Simulation summary

With DFT-HSE06, we obtain for the point defect N_{O} (site 8 of 8) in HfNbO₈Ti₂ [Pmm2] (site fraction 1/16) an electronic density of states near the Fermi level (within about 0.4 eV) of 0.104 states/eV per atom. With r2SCAN+SOC, we obtain for Ta₆TiW [Pm3̄] an electronic density of states near the Fermi level (within about 0.4 eV) of 0.924 states/eV per atom. With r2SCAN+SOC, we obtain for the point defect Ga_{Mo} in A15 Mo₃Sn (site fraction 1/24) an electronic density of states near the Fermi level (within about 0.4 eV) of 0.563 states/eV per atom. Calculations on the neutral point defect Mg_{Y} in CuIrMg₃Y₃Zn [P3] (supercell of 27 atoms) with DFT-r2SCAN yield an electronic density of states near the Fermi level (within about 0.4 eV) of 0.683 states/eV per atom. Calculations on the neutral point defect V_{Sc} in As₂ScY₂ [P4/mbm] (supercell of 30 atoms) with DFT-PBEsol yield an electronic density of states near the Fermi level (within about 0.4 eV) of 0.702 states/eV per atom. Calculations on the point defect Sb_{Al} (site 1 of 3) in h-Al₂Ti (site fraction 1/24) with DFT-r2SCAN yield an electronic density of states near the Fermi level (within about 0.4 eV) of 0.434 states/eV per atom. Calculations on the point defect C_{B} in B₂Mn₂Y [I4/mmm] (site fraction 1/10) with r2SCAN+rVV10 yield an electronic density of states near the Fermi level (within about 0.4 eV) of 0.453 states/eV per atom, an electron spin polarization in an energy window around EF of -19.68 %, a total spin moment ms of the cell of 20.12 Bohr magnetons and a largest on-site spin moment of 2.186 Bohr magnetons. With DFT-PBEsol, we obtain for Ge₂LaPd₄ [P4₂/mnm] an electronic density of states near the Fermi level (within about 0.4 eV) of 0.539 states/eV per atom, a Voigt–Reuss–Hill shear modulus of 51.81 GPa, an isotropic Young's modulus in the Voigt–Reuss–Hill (VRH) scheme of 139.0 GPa, a single-crystal elastic constant C11 of 183.4 GPa, a single-crystal elastic constant C12 of 117.4 GPa and a single-crystal elastic constant C13 of 127.7 GPa. Calculations on WFe2Al [P4/mmm] with DFT-r2SCAN yield an electronic density of states near the Fermi level (within about 0.4 eV) of 0.806 states/eV per atom. With DFT-HSE06, we obtain for the point defect Zn_{Cu} in Al₃BaCu₂ [Cmcm] (site fraction 1/8) an electronic density of states near the Fermi level (within about 0.4 eV) of 0.213 states/eV per atom. Calculations on the point defect Sb_{As} in As₂BaNbNi [I4̄m2] (site fraction 1/10) with DFT-HSE06 yield an electronic density of states near the Fermi level (within about 0.4 eV) of 0.502 states/eV per atom. With DFT-HSE06, we obtain for the neutral point defect Sn_{Ag} in AgAuSn [F4̄3m] (supercell of 24 atoms) an electronic density of states near the Fermi level (within about 0.4 eV) of 0.323 states/eV per atom. With r2SCAN+SOC, we obtain for Sc substituting for Hf (15-fold site) in Hf5Si3 [P63/mcm] (10% Sc) an electronic density of states near the Fermi level (within about 0.4 eV) of 0.461 states/eV per atom. With r2SCAN+D4, we obtain for a neutral Yb-on-Hg antisite in YbHg [Pm-3m] (32-atom cell) (remark: doubtful: the average over energy may be far from the value at the Fermi level itself, and can even change the other way) an electronic density of states near the Fermi level (within about 0.4 eV) of 4.956 states/eV per atom. Calculations on InNScTiZn [Pmmm] with DFT-r2SCAN yield an electronic density of states near the Fermi level (within about 0.4 eV) of 0.613 states/eV per atom and a mixing enthalpy with respect to P4/mmm Sc₂TiZnN and P4/mmm In₂TiZnN of -56.35 meV atom⁻¹. Calculations on the neutral point defect V_{O} in OSc₆ [P3̄1m] (supercell of 28 atoms) with WC yield an electronic density of states near the Fermi level (within about 0.4 eV) of 1.501 states/eV per atom. With DFT-HSE06, we obtain for Al₄Ca₂CuPd [Amm2] an electronic density of states near the Fermi level (within about 0.4 eV) of 0.324 states/eV per atom. With TM, we obtain for the point defect Ag_{Ir} (next to 4 Ir and 8 Ta) in Ir₄Ta₃W [Pmmm] (site fraction 1/16) an electronic density of states near the Fermi level (within about 0.4 eV) of 0.614 states/eV per atom. Calculations on Al₄Pd₃Sr₂Zn [P4̄m2] with DFT-PBEsol yield an electronic density of states near the Fermi level (within about 0.4 eV) of 0.551 states/eV per atom. Calculations on the point defect P_{B} in BPd₂ [Pnnm] (site fraction 1/8) with DFT-r2SCAN yield an electronic density of states near the Fermi level (within about 0.4 eV) of 0.236 states/eV per atom. Calculations on a neutral P vacancy (site 2 of 4) in HfZr3P4 [P3m1] (32-atom cell) with DFT-PBEsol yield an electronic density of states near the Fermi level (within about 0.4 eV) of 0.352 states/eV per atom. Calculations on AlGa₂Pt₂ [P3̄m1] with r2SCAN-L yield an electronic density of states near the Fermi level (within about 0.4 eV) of 0.200 states/eV per atom. Calculations on Nb₆PbSn [Pm3̄] with DFT-r2SCAN yield an electronic density of states near the Fermi level (within about 0.4 eV) of 1.111 states/eV per atom, a highest Γ-point phonon frequency of the simulation cell of 197.1 cm⁻¹ and a mixing enthalpy with respect to Pm3̄n Nb₃Sn and Pm3̄n Nb₃Pb of -1.455 meV atom⁻¹. Calculations on the neutral point defect Al_{Ag} (site 4 of 4) in Ag₂Al [Cm] (supercell of 36 atoms) with DFT-r2SCAN yield an electronic density of states near the Fermi level (within about 0.4 eV) of 0.261 states/eV per atom. With DFT-r2SCAN, we obtain for ZrAl2Si [I4/mmm] an electronic density of states near the Fermi level (within about 0.4 eV) of 0.342 states/eV per atom. Calculations on Sn substituting for Sb in Ca6PdSb2 [P-62m] (25% Sn) with LAK yield an electronic density of states near the Fermi level (within about 0.4 eV) of 0.606 states/eV per atom. With PBEsol+SOC, we obtain for HfPd₃ [Pm3̄m] (remark: doubtful: the average over energy may be far from the value at the Fermi level itself, and can even change the other way) an electronic density of states near the Fermi level (within about 0.4 eV) of 0.604 states/eV per atom. Calculations on the neutral point defect Heᵢ in CNb₂S MAX phase [P6₃/mmc] (supercell of 32 atoms) with DFT-PBEsol yield an electronic density of states near the Fermi level (within about 0.4 eV) of 0.437 states/eV per atom. With DFT-PBEsol, we obtain for Ir substituting for Al in V3Al [Pm-3n] (1 in 8) an electronic density of states near the Fermi level (within about 0.4 eV) of 1.321 states/eV per atom and a largest on-site spin moment of 0.000 Bohr magnetons. With DFT-HSE06, we obtain for the neutral point defect V_{Y} in BaCo₄P₄Y [P4/mmm] (supercell of 40 atoms) (remark: doubtful: the cells may be in different spin or electronic states, so their differences needn't come from the stated change) an electronic density of states near the Fermi level (within about 0.4 eV) of 0.335 states/eV per atom. Calculations on the neutral point defect V_{Ag} (site 3 of 3) in Ag₅La₄Pd₂ [P1̄] (supercell of 33 atoms) with SOGGA yield an electronic density of states near the Fermi level (within about 0.4 eV) of 0.722 states/eV per atom. With DFT-r2SCAN, we obtain for Cr2In4SeS7 [Cm] an electronic density of states near the Fermi level (within about 0.4 eV) of 0.300 states/eV per atom, an electron spin polarization in an energy window around EF of 43.07 %, a largest on-site spin moment of 3.392 Bohr magnetons and a mixing enthalpy with respect to Imma CrIn₂Se₄ and Imma CrIn₂S₄ of 2.653 meV atom⁻¹.